Computed values

According to r2SCAN, trigonal CuInS₂ in No. 156 has a Cu 3d partial density of states at the Fermi level per eV per Cu atom of 0.17, an In 5s partial density of states at the Fermi level per eV per In atom of 0.026, an In 5p partial density of states at the Fermi level per eV per In atom of 0.009 and a S 3p partial density of states at the Fermi level per eV per S atom of 0.089.

At the r2SCAN level, cubic Ba₂InReO₆ in No. 225 shows an enthalpy of formation of -2.39 eV/atom.

At the r²SCAN+rVV10 level, AmCl5 in P-1 shows an enthalpy of formation of -1.60 eV/atom.

According to HSE06, AgN3O4 in Pbca has a calculated E_g (direct) of 3.47 eV and a calculated SOC-corrected band gap of 3.43 eV.

According to r2SCAN, tetragonal YAg₅Cl₈ in No. 82 has a calculated E_g of 2.39 eV.

According to r²SCAN shifted to the HSE06 gap, cubic ordered AcGa₀.₅Al₀.₅O₃ in No. 225 has a n_∞ of 2.01, an ε_inf of 4.04, an index of refraction at 589 nm of 2.04, a constringence of 55, a direct absorption edge (α = 1 μm⁻¹) of 6.10 eV and a calculated offset of the absorption onset above the band gap of 0.55 eV.

According to r²SCAN+rVV10, rhombohedral Na₄ScPa₃Se₈ in No. 166 has an electric field gradient (EFG) V_zz at scandium nuclei of -0.44 ×10²¹ V/m², a η_Q(Sc) of 0.00, an absolute value of the nuclear quadrupole coupling constant of scandium of 2.32 MHz and a frequency of the uppermost Sc NQR line of 0.497 MHz.

At the r²SCAN+U level, trigonal RbNiRhF₆ in No. 149 shows a mean Bader charge on rubidium atoms of 0.94 e, a mean Bader charge on nickel atoms of 1.49 e, a mean Bader charge on rhodium atoms of 1.66 e and a mean Bader charge on fluorine atoms of -0.68 e.